Simulation summary

Sc4AuGa3 in P4/mmm / SOGGA / density of states within about 0.2 eV of the Fermi level 0.736 states/eV per atom
cubic Al₂BIr₆ in Fm3̄m, no. 225, (111) facet, 13.6 Å thin film / HSE / density of states within about 0.2 eV of the Fermi level 0.365 states/eV per atom
tetragonal BaMg₂Sn₂ in P4/nmm, no. 129, (100) facet, 9.7 Å thin film / r²SCAN+rVV10 / density of states within about 0.2 eV of the Fermi level 0.288 states/eV per atom
orthorhombic GeOZr₃ in Cmcm, no. 63, (110) facet, 10.1 Å thin film / r²SCAN+D3(BJ) / density of states within about 0.2 eV of the Fermi level 0.669 states/eV per atom
tetragonal AlNaSi in P4/nmm, no. 129, (100) facet, 10.3 Å thin film / r²SCAN / density of states within about 0.2 eV of the Fermi level 0.126 states/eV per atom
FeTaZr₂, film, in (110) orientation,, roughly 9 Å in thickness, outermost Fe sites occupied by Ru / GGA-PBEsol / density of states within about 0.2 eV of the Fermi level 0.885 states/eV per atom
tetragonal Ir₅Rh₄ in I4/mmm, no. 139, (100) facet, 4.0 Å thin film / HSE / density of states within about 0.2 eV of the Fermi level 0.883 states/eV per atom
trigonal Al₂C₂Ta₃Zr in P3m1, no. 156 / r²SCAN / density of states within about 0.2 eV of the Fermi level 0.323 states/eV per atom
Ag2In3 in C2/m, (100) surface, 4.5 Å film / r²SCAN (remark: doubtful) / density of states within about 0.2 eV of the Fermi level 0.396 states/eV per atom
tetragonal Ag₂Pd₅Sc in I4/mmm, no. 139, (100) facet, 9.9 Å thin film / HSE / density of states within about 0.2 eV of the Fermi level 0.294 states/eV per atom
tetragonal Mo₈Ti in I4/mmm, no. 139, (100) facet, 9.4 Å thin film / HSE / density of states within about 0.2 eV of the Fermi level 0.522 states/eV per atom
orthorhombic Co₂Cu₂Pt in Immm, no. 71 / MS-B86bl / density of states within about 0.2 eV of the Fermi level 0.810 states/eV per atom / spin polarisation near the Fermi level -55.98 % / largest spin moment on one atom 1.890 μB